Calculated properties

crystal & system & theory & remark & lower bound on log10 of the ratio of uptake rates, Co(0001) to Si$_3$N$_4$, at 550 °C & orders of magnitude by which uptake on Co(0001) is faster than on Si$_3$N$_4$ at 550 °C, upper limit \\
\hline
adsorbate-free Co(0001) against non-crystalline Si$_3$N$_4$ with 4.3 NH$_2$ and 4.3 NH per square nanometre & initial uptake of MoF6 with no inhibitor, precursor partial pressure 10 Pa & transition-state theory on r2SCAN+rVV10 (no better than guessing on published processes) & this method missed its lab check on sticking probabilities; first steps on ideal surfaces, not a film's selectivity; one patch of a glass that a learned potential made; the limits are for a further step that takes 1 s or no time; the slab has a lower form; this approach missed its lab check on selectivity; uptake on Co(0001) may be too high & -1.2 & 1.7 \\